first transition state in the aqueous cleavage of the Si-C bond of Si(OH)3-C6H5 (a cluster model of a low-k film, as made or after a plasma) by HF, 3 further explicit waters, etchant at 1 mol/L, direct path with no adduct; at this point: H transfer by ωB97M-V/SMD//B3LYP-D4 -> WBI(Si–C_leaving) 0.53, intrinsic atomic orbital (IAO) charge on the Si center 1.88 e, IAO partial charge of the leaving carbon atom -0.55 e
first transition state in the aqueous cleavage of the Si-C bond of Si(OH)3-CH2Si(OH)3 (a cluster model of SiC or SiCO) by HF, 3 further explicit waters, etchant at 1 mol/L, associative path; at this point: Si-F forms and H transfer by ωB97M-V/SMD//B3LYP-D4 -> WBI(Si–C_leaving) 0.75, intrinsic atomic orbital (IAO) charge on the Si center 1.82 e, IAO partial charge of the leaving carbon atom -1.19 e, Wiberg bond index (WBI) for the incipient Si–F bond 0.24